formula	symmetry	case	method	remark	result
amorphous InGaZnO_x (In/Ga/Zn molar ratio 4/1/1)	-	O atom (bonded to 3 In; 3.01 Å from the defect) at an O vacancy holding one H (charge -1; as H on metal; the missing O was bonded to 3 In and 1 Zn; nearest metals Zn at 1.6 Å, In at 2.1 Å, In at 2.2 Å, In at 3.6 Å and In at 3.7 Å)	r²SCAN	such values missed their lab check; a learned potential made the glass; it may ionize in a larger cell; metals trap two of the electrons, and in HSE06 such forms are almost never as stable as charge +1; includes a lasting rearrangement of the glass; the sign means little, as η is near 1	¹⁷O C_Q 2.17 MHz; ηQ 0.95
4H-SiC	P63mc	Au_Si, Si_h site, net magnetic moment 3 μB when the charge is 0 and 2 μB when it is -1	DD-r²SCAN	-	mass-weighted displacement ΔQ between charge states 0 and -1 1.07 amu^½ Å; max. atomic displacement, 0/-1 0.06 angstrom